2H-SiC (space group P63mc), O substituting for C, 1 in 18
functional: TPSS
median optical excitation energy: 6.334 eV